Computed values

According to r²SCAN, Pd6Ge2As (space group P-62m) has a σ_abs/V for a small spherical nanoparticle in water at λ = 400–700 nm of 16 μm²/μm³ and a σ_abs/V for a small spherical nanoparticle in water at λ = 700–1350 nm of 4.7 μm²/μm³.
At the r²SCAN level, GaIn3Au2 (space group P-4m2, No. 115) shows a σ_abs/V for a small spherical nanoparticle in water at λ = 400–700 nm of 8.8 μm²/μm³ and a σ_abs/V for a small spherical nanoparticle in water at λ = 700–1350 nm of 4.0 μm²/μm³.
At the r²SCAN level, MnFeRuGe (space group F-43m) shows a σ_abs/V for a small spherical nanoparticle in water at λ = 400–700 nm of 10 μm²/μm³ and a σ_abs/V for a small spherical nanoparticle in water at λ = 700–1350 nm of 5.1 μm²/μm³.
At the r²SCAN level, GaAgPdSc (space group F-43m, No. 216) shows a σ_abs/V for a small spherical nanoparticle in water at λ = 400–700 nm of 22 μm²/μm³ and a σ_abs/V for a small spherical nanoparticle in water at λ = 700–1350 nm of 5.5 μm²/μm³.
According to r²SCAN, Ag2BaBSe4 (space group I-42m, No. 121) has a σ_abs/V for a small spherical nanoparticle in water at λ = 400–700 nm of 3.4 μm²/μm³ and a σ_abs/V for a small spherical nanoparticle in water at λ = 700–1350 nm of 14 μm²/μm³.
According to r²SCAN, Zn2Ni2Ca (space group I4/mmm, No. 139) has a σ_abs/V for a small spherical nanoparticle in water at λ = 400–700 nm of 23 μm²/μm³ and a σ_abs/V for a small spherical nanoparticle in water at λ = 700–1350 nm of 4.3 μm²/μm³.
At the r²SCAN level, Y3ScIr4 (space group P4/mmm) shows a σ_abs/V for a small spherical nanoparticle in water at λ = 400–700 nm of 24 μm²/μm³ and a σ_abs/V for a small spherical nanoparticle in water at λ = 700–1350 nm of 4.2 μm²/μm³.
According to r²SCAN, AgPaSbN (space group P4/nmm, No. 129) has a σ_abs/V for a small spherical nanoparticle in water at λ = 400–700 nm of 15 μm²/μm³ and a σ_abs/V for a small spherical nanoparticle in water at λ = 700–1350 nm of 3.0 μm²/μm³.
At the r²SCAN level, Ir2Mg3La (space group C2/m, No. 12) shows a σ_abs/V for a small spherical nanoparticle in water at λ = 400–700 nm of 16 μm²/μm³ and a σ_abs/V for a small spherical nanoparticle in water at λ = 700–1350 nm of 4.8 μm²/μm³.
At the r²SCAN level, Sn2Zn2Mg2Ca (space group R-3m, No. 166) shows a σ_abs/V for a small spherical nanoparticle in water at λ = 400–700 nm of 7.7 μm²/μm³ and a σ_abs/V for a small spherical nanoparticle in water at λ = 700–1350 nm of 2.7 μm²/μm³.
According to r²SCAN, AuNi3N (space group Pm-3m, No. 221) has a σ_abs/V for a small spherical nanoparticle in water at λ = 400–700 nm of 18 μm²/μm³ and a σ_abs/V for a small spherical nanoparticle in water at λ = 700–1350 nm of 8.5 μm²/μm³.
According to r²SCAN, RuSmGe (space group P4/nmm, No. 129) has a σ_abs/V for a small spherical nanoparticle in water at λ = 400–700 nm of 16 μm²/μm³ and a σ_abs/V for a small spherical nanoparticle in water at λ = 700–1350 nm of 6.6 μm²/μm³.
According to r²SCAN, Al2CoSr (space group Cmcm, No. 63) has a σ_abs/V for a small spherical nanoparticle in water at λ = 400–700 nm of 24 μm²/μm³ and a σ_abs/V for a small spherical nanoparticle in water at λ = 700–1350 nm of 6.7 μm²/μm³.
At the r²SCAN level, Ni2BaSi2 (space group Cmcm, No. 63) shows a σ_abs/V for a small spherical nanoparticle in water at λ = 400–700 nm of 22 μm²/μm³ and a σ_abs/V for a small spherical nanoparticle in water at λ = 700–1350 nm of 7.3 μm²/μm³.
At the r²SCAN level, Sr4CaNb3O12 (space group Im-3m) shows a σ_abs/V for a small spherical nanoparticle in water at λ = 400–700 nm of 0.65 μm²/μm³ and a σ_abs/V for a small spherical nanoparticle in water at λ = 700–1350 nm of 2.6 μm²/μm³.
At the r²SCAN level, SnPt2BaSb (space group P21/m, No. 11) shows a σ_abs/V for a small spherical nanoparticle in water at λ = 400–700 nm of 26 μm²/μm³ and a σ_abs/V for a small spherical nanoparticle in water at λ = 700–1350 nm of 6.5 μm²/μm³.
According to r²SCAN, Al3Zn4Y2 (space group Cmce, No. 64) has a σ_abs/V for a small spherical nanoparticle in water at λ = 400–700 nm of 14 μm²/μm³ and a σ_abs/V for a small spherical nanoparticle in water at λ = 700–1350 nm of 4.4 μm²/μm³.
According to r2SCAN+rVV10, In2BiSb (space group P-4m2) has a σ_abs/V for a small spherical nanoparticle in water at λ = 400–700 nm of 11 μm²/μm³ and a σ_abs/V for a small spherical nanoparticle in water at λ = 700–1350 nm of 3.4 μm²/μm³.
At the r²SCAN level, Al4AuPtBa2 (space group Amm2, No. 38) shows a σ_abs/V for a small spherical nanoparticle in water at λ = 400–700 nm of 24 μm²/μm³ and a σ_abs/V for a small spherical nanoparticle in water at λ = 700–1350 nm of 7.5 μm²/μm³.
At the r²SCAN level, CuCo2Ge (space group I4/mmm, No. 139) shows a σ_abs/V for a small spherical nanoparticle in water at λ = 400–700 nm of 17 μm²/μm³ and a σ_abs/V for a small spherical nanoparticle in water at λ = 700–1350 nm of 5.0 μm²/μm³.
At the r²SCAN level, Ca2Ir4ZnAs3 (space group P-4m2) shows a σ_abs/V for a small spherical nanoparticle in water at λ = 400–700 nm of 18 μm²/μm³ and a σ_abs/V for a small spherical nanoparticle in water at λ = 700–1350 nm of 4.9 μm²/μm³.
According to r2SCAN+rVV10, MgBaSb2 (space group P4/nmm, No. 129) has a σ_abs/V for a small spherical nanoparticle in water at λ = 400–700 nm of 8.7 μm²/μm³ and a σ_abs/V for a small spherical nanoparticle in water at λ = 700–1350 nm of 16 μm²/μm³.
According to r²SCAN, Pt4Sr3Ge2 (space group C2/m, No. 12) has a σ_abs/V for a small spherical nanoparticle in water at λ = 400–700 nm of 20 μm²/μm³ and a σ_abs/V for a small spherical nanoparticle in water at λ = 700–1350 nm of 6.5 μm²/μm³.
At the r²SCAN level, AlGaScY (space group F-43m, No. 216) shows a σ_abs/V for a small spherical nanoparticle in water at λ = 400–700 nm of 12 μm²/μm³ and a σ_abs/V for a small spherical nanoparticle in water at λ = 700–1350 nm of 3.3 μm²/μm³.
At the r2SCAN+rVV10 level, HfSrAs2 (space group R3m, No. 160) shows a σ_abs/V for a small spherical nanoparticle in water at λ = 400–700 nm of 15 μm²/μm³ and a σ_abs/V for a small spherical nanoparticle in water at λ = 700–1350 nm of 4.1 μm²/μm³.
According to r²SCAN, IrNiW2 (space group Pmm2, No. 25) has a σ_abs/V for a small spherical nanoparticle in water at λ = 400–700 nm of 9.0 μm²/μm³ and a σ_abs/V for a small spherical nanoparticle in water at λ = 700–1350 nm of 4.4 μm²/μm³.
At the r²SCAN level, ZnZr6As2 (space group P-62m, No. 189) shows a σ_abs/V for a small spherical nanoparticle in water at λ = 400–700 nm of 15 μm²/μm³ and a σ_abs/V for a small spherical nanoparticle in water at λ = 700–1350 nm of 3.8 μm²/μm³.
At the r²SCAN level, SnPdRhLaSb (space group P4/nmm, No. 129) shows a σ_abs/V for a small spherical nanoparticle in water at λ = 400–700 nm of 21 μm²/μm³ and a σ_abs/V for a small spherical nanoparticle in water at λ = 700–1350 nm of 8.7 μm²/μm³.
According to r²SCAN, Ba3YSb2O9 (space group P-3m1) has a σ_abs/V for a small spherical nanoparticle in water at λ = 400–700 nm of 3.5 μm²/μm³ and a σ_abs/V for a small spherical nanoparticle in water at λ = 700–1350 nm of 6.6 μm²/μm³.
At the r²SCAN level, MgAgZn (space group Immm) shows a σ_abs/V for a small spherical nanoparticle in water at λ = 400–700 nm of 11 μm²/μm³ and a σ_abs/V for a small spherical nanoparticle in water at λ = 700–1350 nm of 2.1 μm²/μm³.
At the r²SCAN level, ZnMg2Ca2 (space group Cmc21, No. 36) shows a σ_abs/V for a small spherical nanoparticle in water at λ = 400–700 nm of 26 μm²/μm³ and a σ_abs/V for a small spherical nanoparticle in water at λ = 700–1350 nm of 3.6 μm²/μm³.
At the r²SCAN level, AuPdTaTi (space group P4mm, No. 99) shows a σ_abs/V for a small spherical nanoparticle in water at λ = 400–700 nm of 12 μm²/μm³ and a σ_abs/V for a small spherical nanoparticle in water at λ = 700–1350 nm of 3.9 μm²/μm³.